Task: estimate the DFT-PBEsol result for WSi2 (C11b), (112)[1-10] symmetric tilt GB, Mo on W site (solute concentration at the boundary of 1 atom/0.82 nm²) (remark: not checked against measurements).
Answer: energy change on moving the solute from a substitutional site in bulk WSi2 to the most stable segregation site -0.01 eV

Q: What does DFT-r2SCAN give for W substituting for Si at the coincidence interface of tetragonal WSi2(110) with Ti-terminated TiN(111) (substituting on the most compressed Si site, one antisite atom per 0.71 nm², matched at 4:9 surface cells, rotated by 0.2°, TiN strained by 1.2% and 0.4%) (remark: not checked against measurements; an idealized interface, with no sites tried inside the TiN)?
A: The bulk-to-segregation-site energy difference for the solute, substitutional in bulk WSi2 as reference (negative = exothermic segregation) is -1.15 eV.

Task: estimate the DFT-r2SCAN result for W substituting for Si at the coincidence interface of tetragonal WSi2(110) with Si-terminated 3C-SiC(111) (substituting on the most open Si site, one antisite atom per 0.71 nm², matched at 4:9 surface cells, rotated by 0.2°, SiC strained by -1.7% and -2.5%) (remark: not checked against measurements; an idealized interface, with no sites tried inside the SiC).
Answer: bulk-to-segregation-site energy difference for the solute, substitutional in bulk WSi2 as reference (negative = exothermic segregation) -3.27 eV